Calculated properties

An interstitial Br atom (Br_i) in Ti5Si3 (P63/mcm) (lowest-energy site, Br coordinated by 6 Ti, relative to gas-phase Br2) was studied in r2SCAN+rVV10 on rescaled r2SCAN geometries (remark: not checked against measurements), where its dissolution energy neglecting zero-point vibrations equals -0.47 eV and its dissolution energy with r2SCAN zero-point correction equals -0.43 eV.

An interstitial Mo atom (Mo_i) in Ta5N6 (P63/mcm) was studied in RPBE on r2SCAN geometries (remark: not checked against measurements), where its solution energy of Mo relative to bulk Mo equals 2.90 eV.

Within r2SCAN meta-GGA, an interstitial He atom (He_i) in Al3Ru2 (I4/mmm) (preferred site, He with 2 neighboring Ru, referenced to gas-phase He) (remark: not checked against measurements) is found to have a dissolution energy neglecting zero-point vibrations of 4.30 eV and a zero-point-corrected energy of solution ΔE_sol of 4.40 eV.

Within RPBE on r2SCAN geometries, Zn interstitial in a-Ta50C25N25 (relaxation started from the biggest holes in the network, averaged over sites) (remark: not checked against measurements; a learned potential made the glass) is found to have a solution energy referenced to bulk Zn of 1.07 eV.

Within optB86b-vdW on r2SCAN geometries, Nb-site In (In_Nb) in Al3Nb (I4/mmm) (rich limits from the elemental reference phases or the onset of spontaneous vacancy formation, neglecting secondary compound phases) (remark: not checked against measurements) is found to have an In impurity formation energy in the Nb-rich limit, referenced to bulk In of 4.00 eV and an In impurity formation energy in the Al-rich limit, referenced to bulk In of 2.32 eV.

Within RPBE on r2SCAN geometries, Ag interstitial in a-W50Si20N30 (relaxation started from the biggest holes in the network, averaged over sites) (remark: not checked against measurements; a learned potential made the glass; the glass settled further at some sites) is found to have a solution energy referenced to bulk Ag of 1.70 eV.

Al-site Na (Na_Al) in Al2Au (Fm-3m) (rich limits from the elemental reference phases or the onset of spontaneous vacancy formation, neglecting secondary compound phases) was studied in optB86b-vdW on r2SCAN geometries (remark: not checked against measurements), where its Na impurity formation energy in the Au-rich limit, referenced to bulk Na equals 0.48 eV and its Na impurity formation energy in the Al-rich limit, referenced to bulk Na equals 1.14 eV.

N-site Bi (Bi_N) in W2N (I41/amd) was studied in RPBE on r2SCAN geometries (remark: not checked against measurements; the host's order may not be its lowest), where its solution energy of Bi relative to bulk Bi and N2 equals 11.04 eV.

Ru-site Mn (Mn_Ru) in RuSi (Pm-3m) (rich limits from the elemental reference phases or the onset of spontaneous vacancy formation, neglecting secondary compound phases) was studied in PBEsol on r2SCAN geometries (remark: not checked against measurements), where its Mn impurity formation energy in the Ru-rich limit, referenced to bulk Mn equals -0.17 eV and its Mn impurity formation energy in the Si-rich limit, referenced to bulk Mn equals -1.10 eV.

Ca interstitial in a-Zn2SiO4 (net charge 0, mean of per-cell minimum-energy sites) was studied in r2SCAN+rVV10 on r2SCAN geometries (remark: not checked against measurements; a learned potential made the glass; charge or spin leaves the guest in some cells; the glass settled further in some cells), where its solution energy referenced to bulk Ca equals -3.28 eV and its solution energy relative to an isolated Ca atom equals -5.51 eV.

Within optB86b-vdW on r2SCAN geometries, W-site Ir (Ir_W) in WC (P-6m2) (rich limits from the elemental reference phases or the onset of spontaneous vacancy formation, neglecting secondary compound phases) (remark: not checked against measurements) is found to have an Ir impurity formation energy in the W-rich limit, referenced to bulk Ir of 1.96 eV and an Ir impurity formation energy in the C-rich limit, referenced to bulk Ir of 1.47 eV.

an extra Sc atom in fluorosilicate glass (SiOF) with 7% F (charge +3, Fermi level at mid-gap, mean over cells' lowest sites) was studied in r2SCAN+rVV10 on r2SCAN geometries (remark: not checked against measurements; the glass is a bond-switching model), where its solution energy referenced to bulk Sc equals 1.79 eV and its solution energy relative to an isolated Sc atom equals -2.41 eV.